| Compound | Case | Method | CBM depth below vacuum [eV] |
|---|---|---|---|
| Zr3S2Se3Te | isolated sheet | r2SCAN+SOC | 5.08 |